1. ZnO (11-20) deposited on ZnGeP2 (100): r2SCAN+rVV10 work of separation 1.49 J/m², shortest distance across 1.79 Å, interface dipole 0.65 eV